Computed values

When tetragonal CaNiN (P4/mmm) (under uniaxial strain of -0.8% in the [001] direction) is calculated with PBEsol+DMFT, the largest local d moment surviving at long times in the paramagnet is 0.154 μB, the largest equal-time local magnetic moment of any d shell is 1.021 μB and the quasiparticle mass renormalisation is 1.436. When triclinic C8H14O6Se2 (P-1) is calculated with LDA (remark: doubtful: it includes the strain energy of another functional's geometry), the formation energy per atom is -0.53 eV atom⁻¹. When rhombohedral CoNi3Cu4 (R3m) is calculated with EAM (force field), the incompressibility is 141 GPa. We ran r2SCAN+rVV10 on Pt2TaS6 (C2/m) and found that its DOS within ~0.2 eV of EF is 0.572 states/eV per atom.